Task: estimate the r²SCAN+rVV10 result for one Se atom on free-standing graphene with a trivacancy (remark: r2SCAN+rVV10 missed the one such barrier measured; bonds of the sheet break open).
Answer: energy at the permeation saddle point (free-atom limit taken as zero) -4.27 eV

Task: estimate the rev-vdW-DF2 result for an ordered monolayer of the carboxylic acid C13H26O2 (R-COOH → RCOO* + H*, R = dodecyl, H* on a surface anion) on bare AlN(10-10) (4.32 molecules per nm², 2 per cell) (remark: this kind of calculation missed its lab check; such changes were mostly too negative).
Answer: surface-dipole contribution to the work function change on coating (vacuum-level step, no band bending) -0.52 eV

Q: What does PBEsol give for interstitial N in θ-Al2O3 (space group C2/m) (in the lowest form on its migration path) (remark: a rival form or path lies close; not checked against measurements)?
A: The lowest eigenvalue of the elastic dipole tensor in charge state -3, with the Fermi level at the VBM (positive for lattice expansion) is 6.1 eV, the median eigenvalue of Pij for q = -3 and EF = Ev (positive = lattice expansion) is 24.8 eV and the largest principal value of the elastic dipole tensor in charge state -3 with the Fermi level at the VBM (positive for lattice expansion) is 26.5 eV.

Task: estimate the r2SCAN result for a Ga atom (bonded to 4 O; 3.51 Å from the defect) at an O vacancy (charge +2; the missing O was bonded to 4 Zn; nearest metals Zn at 2.3 Å, Zn at 2.4 Å, Zn at 2.4 Å, Zn at 3.3 Å and Zn at 3.4 Å) in amorphous InGaZnO4 (remark: such values missed their lab check; a learned potential made the glass).
Answer: ⁷¹Ga NMR quadrupolar coupling parameter C_Q 10.7 MHz and quadrupolar asymmetry 0.89

Task: estimate the RPBE on rescaled rev-vdW-DF2 geometries result for Cl in-diffusion at the Si/Ti-terminated C54-TiSi₂(131) surface (axes a < b < c, 1.4 Cl atoms/nm², from its most stable site on the surface to that 2.15 to 4.3 Å deep) (remark: not checked against measurements; the saddle leads to a state with a displaced host atom).
Answer: overall electronic energy barrier (w/o ZPVE) 6.69 eV

Q: What does r²SCAN ΔSCF give for a metal with a share of the trapped electrons at an O vacancy holding one H (charge -1; with two electrons trapped on metals) in a-InGaZnO (In:Ga:Zn = 3:1:2) (remark: not checked against measurements; a learned potential made the glass; without the cell's charged background, about 0.2 eV higher per unit of positive charge; most sites may ionize in a larger cell; some sites aren't minima in HSE06; some sites include a lasting rearrangement of the glass; most sites are probably less stable than at charge +1)?
A: The In 3d BE shift vs. the defect-free film's In mean (average of 28 In sites) is -0.46 eV, the lowest shift in In 3d core-electron binding energy (ΔCEBE) among 28 indium sites, measured from the indium mean in the defect-free film is -1.23 eV, the maximum ΔEB(In 3d) over 28 In-occupied sites, referenced to the mean for In in the defect-free film is 0.14 eV, the mean shift in In 3d core-electron binding energy (ΔCEBE) across the 10 sites whose first coordination shell is 3 O, measured from the In average in the defect-free film is -0.52 eV, the mean shift in In 3d core-electron binding energy (ΔCEBE) across the 6 sites whose first coordination shell is 4 O, measured from the In average in the defect-free film is -0.37 eV and the ΔBE(In 3d) vs. the defect-free film's In mean, avg. of the 4 sites bonded to 4 O + 1 H is -0.63 eV.

Q: What does HSE06 give for Y on Hf's site next to interstitial Cu in monoclinic HfO2 (space group P21/c) (charge +1, spin 1/2, about C1 symmetry, nucleus: Cu with 4 O at 1.90 to 1.92 Å and 2 Hf at 2.55 Å, part of the defect and with the most spin) (remark: transition-metal guests' couplings missed their lab check; the orbital term is left out, and may be large)?
A: The axial hyperfine parameter b of copper-63 (A∥ = a_iso + 2b) is -256 MHz.

Task: estimate the LAK on r²SCAN geometries result for an O atom (bonded to 4 In; 2.86 Å from the defect) at an O vacancy (charge +2; the missing O was bonded to 4 In; nearest metals In at 2.2 Å, In at 2.4 Å, In at 2.7 Å, In at 2.7 Å and In at 3.3 Å) in amorphous In-Ga-O with In:Ga = 3:1 (remark: such values missed their lab check; a learned potential made the glass; includes a lasting rearrangement of the glass).
Answer: oxygen-17 quadrupolar coupling C_Q 1.62 MHz

Q: What does r2SCAN give for P21/c ZrO₂ (on a (101) polar-phase template at -3% epitaxial strain, each phase in its own minimum-energy orientation) (remark: not checked against measurements; the monoclinic phase is strongly distorted)?
A: The energy difference from the polar Pca2_1 film, E − E_film(Pca2_1) is -19.0 meV per formula unit.

Q: What does r²SCAN+rVV10 give for Cd adatom on free-standing O-doped 1H-WS₂ monolayer (one upper-face S replaced by O) (remark: not checked against measurements)?
A: The Ea for penetration of the sheet from above, from the landing site is 8.34 eV and the permeation barrier through the sheet from the lower side, relative to the adsorption site where the atom lands is 8.16 eV.

Q: What does ωB97M-V//ωB97X-D3(BJ) give for the gas-phase reaction Si(CH3)3(NHSi(CH3)3) + SiH3NHSiH3 → Si(CH3)3(N(SiH3)2) + Si(CH3)3(NH2) (second reactant: a molecular model of an imide bridge; surface modeled: silicon nitride) (remark: not checked against measurements)?
A: The Gibbs free energy of reaction at 100 °C and 1 bar is -5.7 kJ mol⁻¹, the Gibbs free energy of reaction at 200 °C and 1 bar is -7.1 kJ mol⁻¹, the Gibbs free energy of reaction at 300 °C and 1 bar is -8.6 kJ mol⁻¹ and the Gibbs free energy of reaction at 400 °C and 1 bar is -10.3 kJ mol⁻¹.

Task: estimate the harmonic transition-state theory on optB88-vdW//rev-vdW-DF2 result for bond scission in IrH(PF₃)₄* to give IrH(PF₃)₃* and PF₃* on Ir(111) with a pre-existing CO adlayer of density 5.6 nm⁻² (cell cross-section 1.61 nm^2) (remark: the same calculation in rev-vdW-DF2 missed its lab check on clean surfaces' barriers; no saddle was found on the path).
Answer: lg(k_rev/s⁻¹) at 300 °C, site-normalised, unit coverages -16.9 and log₁₀ of the reaction probability per gas-surface collision at 300 °C, without blocking by the layer -6.2

Q: What does ωB97X-D3(BJ) give for the gas-phase reaction W(NH₂)₂Br₃ + NH₃ → W(NH₂)₃Br₂ + HBr?
A: The length of the reacting W–Br bond in the first reactant is 2.46 Å, the Mayer bond order of the reacting W-Br bond in the first reactant is 0.98, the Hirshfeld stockholder charge of the first reactant's tungsten atom is 0.51 e, the r(H-N) for the reacting bond of reactant 2 is 1.01 Å and the second-reactant Mayer bond order for the H–N bond that undergoes reaction is 1.00.

Q: What does r²SCAN+rVV10//rev-vdW-DF2 give for HCOOH adsorbed on Ru(10-15) precovered with 2.4 Me-amd per nm² (1.69 nm² cell, Me-amd: N,N'-dimethylacetamidinate) (remark: the same calculation in rev-vdW-DF2 missed its lab check on clean surfaces; an adsorbed state may be short-lived; the clean surface's cell may differ in width)?
A: The ΔΔE_ads vs. clean surface (positive = weaker binding) is 0.68 eV.

Q: What does r²SCAN ΔSCF on r²SCAN+rVV10 geometries give for a Mo atom (bonded to 2 O and 2 Cl, and to O of the surface) of intact adsorbed MoO2Cl2 on Ge(100)(2×1) with 0.5 ML OH and 0.5 ML H paired on each dimer, with OH confined to one side of the row (surface coverage 0.78 nm⁻²) (remark: its lab check passed, but had no case like this; its calibration, in a metal, may not carry over; less sure, as electrons probably drifted into a level that the hole pulls down; functionals disagree widely; less sure for a transition metal in a compound)?
A: The Mo 3d5/2 core-level binding energy (CLBE, from the surface's pre-adsorption vacuum level, aligned to one measured peak) is 236.20 eV.

Task: estimate the HSE06 result for the polar Pca2₁ phase of HfO₂ with 9.38 cat.% Y and 9.38 cat.% V (stress-free, Hf₂₆Y₃V₃O₆₄ SQS supercell, one configuration) (remark: not checked against measurements; the polar phase is strongly distorted).
Answer: calculated VBM–CBM gap (counting any defect levels) 3.73 eV